Compound  Symmetry  Method  Remark  Top optical phonon [cm⁻¹]
BiCu$_3$Te$_4$  I4/mmm, #139  DFT (r2SCAN)  without LO-TO splitting  180